DFT results

| compound | space group | method | E$_{form}$ [eV per atom] |
|---|---|---|---|
| monoclinic SrCoMoN$_3$ | Cc | r2SCAN+rVV10 | -0.63 |
| trigonal YGeRuO$_6$ | P312 | r2SCAN+rVV10 | -2.21 |
| orthorhombic TmSc$_3$O$_6$ | Pnma | DFT-r2SCAN | -3.81 |
| hexagonal CeICl | P6$_3$mc | r2SCAN+U | -2.02 |
| orthorhombic Ni$_3$GaAs$_3$ | Pmn2$_1$ | r2SCAN+rVV10 | -0.28 |
| orthorhombic Cs$_2$LaF$_5$ | Pnma | PBE0 | -3.60 |
| tetragonal Li$_2$MnGe | I4/mmm | DFT-r2SCAN | -0.17 |
| orthorhombic Hf$_4$S$_5$ | Pca2$_1$ | r2SCAN+rVV10 | -1.72 |
| monoclinic Sc$_7$Ni$_3$P$_3$S$_5$ | Pm | DFT-r2SCAN | -1.73 |
| orthorhombic ZnCr$_4$N$_3$ | Cmcm | DFT-r2SCAN | -0.62 |
| monoclinic Mn$_2$HfSe$_4$ | C2/m | r2SCAN+rVV10 | -1.13 |
| monoclinic Y$_3$Fe$_2$Co$_4$Si$_6$ | C2/m | DFT-r2SCAN | -0.69 |